Computed values

transition-state theory on r2SCAN+rVV10 gives the reaction Co(CO)2* + H2 → Co(CO)(H2)* + CO (with the co-reactant's H-H bond parted) on methylated amorphous SiO2 (a model of SiOCH), with 2.8 Si-CH3 and 1.4 OH per nm², carrying the product of O-H* + CoCp(CO)2 → O-Co(CO)2* + CpH (1.45 nm² cell, gas at 10 Pa) (remark: not checked against measurements; one patch of a glass that a learned potential made; the products lie above the transition state; the saddle covers only an earlier part of the step; the slab may have a lower form) a log10(ν / s⁻¹) of the reaction out of the adsorbed state at 250 °C of 12.7. transition-state theory on r2SCAN+rVV10 predicts that the reaction [C8H17S]* + Ru(tmm)(CO)3 → [C8H17S]Ru(tmm)(CO)2* + CO (Ru(tmm)(CO)3 = tricarbonyl(trimethylenemethane)ruthenium) at a full inhibitor layer of 1-octanethiol (bound by OctSH → C8H17S* + ½ H2; 6.1 per nm²), less one molecule per cell, on bare Cu(111) (1.48 nm² cell, gas at 10 Pa) (remark: not checked against measurements; a structure isn't fully relaxed; from a constrained structure, not a true saddle; other bonds change too; with estimated vibrations) has a log10(ν / s⁻¹) of the reaction out of the adsorbed state at 250 °C of 12.6, a log10[k(250 °C)/s⁻¹] for the adsorbed precursor state reacting of -18.1 and a log10 of the reaction probability per surface collision at 250 °C of -31.2. transition-state theory on r2SCAN+rVV10 predicts that the reaction O-H* + Y(MeCp)3 → O-Y(MeCp)2* + MeCpH (Y(MeCp)3 = tris(methylcyclopentadienyl)yttrium) at a full inhibitor layer of aniline (bound by aniline + OH* → C6H6N* + H2O; 4.2 per nm²), less one molecule per cell, on a-HfO2 slab with 6.7 surface OH per nm² (1.19 nm² supercell, gas pressure 10 Pa) (remark: not checked against measurements; a surface atom is drawn up, over an unknown barrier; an unconfirmed saddle; one patch of a glass that a learned potential made; with estimated vibrations) has a log10(ν / s⁻¹) of the reaction out of the adsorbed state at 250 °C of 11.1 and a log10[k(250 °C)/s⁻¹] for the adsorbed precursor state reacting of -11.7. transition-state theory on r2SCAN+rVV10 gives the reaction [C5H4N]H* + Ru(EtCp)2 → [C5H4N]Ru(EtCp)* + EtCpH (Ru(EtCp)2 = bis(ethylcyclopentadienyl)ruthenium) at a full inhibitor layer of pyridine (bound by pyridine → C5H4N* + H*; 2.0 per nm²), less one molecule per cell, on OH-terminated a-MoO3 (4.1 OH/nm²) as a model for molybdenum native oxide (1.46 nm² supercell, gas pressure 10 Pa) (remark: not checked against measurements; a structure isn't fully relaxed; from a constrained structure, not a true saddle; one patch of a glass that a learned potential made; with estimated vibrations) a log10(ν / s⁻¹) of the reaction out of the adsorbed state at 250 °C of 13.2 and a log10[k(250 °C)/s⁻¹] for the adsorbed precursor state reacting of -16.6. transition-state theory on r2SCAN+rVV10 predicts that the reaction F* + MoOCl4 → Cl* + MoOFCl3 on TiN(111) surface with 1 ML of F at the lattice positions of the next N layer (0.93 nm² supercell, gas pressure 10 Pa) (remark: this method missed its lab check on sticking probabilities; a lower path may exist; a structure isn't fully relaxed; includes a rearrangement of the surface; its electronic state is in doubt; other bonds change too; the path was followed in a higher electronic state; the saddle may be that of another motion; with estimated vibrations) has a log10(ν / s⁻¹) of the reaction out of the adsorbed state at 250 °C of 12.6 and a log10[k(250 °C)/s⁻¹] for the adsorbed precursor state reacting of 9.0. transition-state theory on r2SCAN+rVV10 gives the reaction [C6H5N]H* + MoO2(acac)2 → [C6H5N]MoO2(acac)* + Hacac (MoO2(acac)2 = bis(acetylacetonato)dioxomolybdenum) at a full inhibitor layer of aniline (bound by aniline → C6H6N* + ½ H2; 2.7 per nm²) on pristine W(110) (1.48 nm² supercell, gas pressure 10 Pa) (remark: not checked against measurements; from a constrained structure, not a true saddle; with estimated vibrations) a log10(ν / s⁻¹) of the reaction out of the adsorbed state at 250 °C of 13.1 and a log10[k(250 °C)/s⁻¹] for the adsorbed precursor state reacting of -3.4. transition-state theory on r2SCAN+rVV10 gives the reaction Hf(NMe2)4 → Hf(NMe2)3* + NMe2* (Hf(NMe2)4 = tetrakis(dimethylamido)hafnium) at a full inhibitor layer of 1-hexene (bound by BuCHCH2 → C6H11* + ½ H2; 4.4 per nm²) on pristine Ru(0001) (1.57 nm² supercell, gas pressure 10 Pa) (remark: not checked against measurements; from a constrained structure, not a true saddle; with estimated vibrations) a log10(ν / s⁻¹) of the reaction out of the adsorbed state at 250 °C of 8.6 and a log10[k(250 °C)/s⁻¹] for the adsorbed precursor state reacting of -33.8. transition-state theory on r2SCAN+rVV10 gives the reaction MoCl5 → MoCl4* + Cl* at a full inhibitor layer of butyltrihydroxysilane (bound by Si(nBu)(OH)3 → SiC4H11O3* + ½ H2; 5.2 per nm²) on pristine Mo(110) (1.54 nm² supercell, gas pressure 10 Pa) (remark: not checked against measurements; each molecule is taken to wait as the bound ion; from a constrained structure, not a true saddle; includes a rearrangement of the surface; the adsorbed precursor is ionized, so this holds only at about one per cell; the inhibitors move aside, over an unknown barrier; the reference layer relaxed to a lower form; the top may be a constrained point on the way into the layer; with estimated vibrations) a log10(ν / s⁻¹) of the reaction out of the adsorbed state at 400 °C of 12.2 and a log10[k(400 °C)/s⁻¹] for the adsorbed precursor state reacting of -10.2.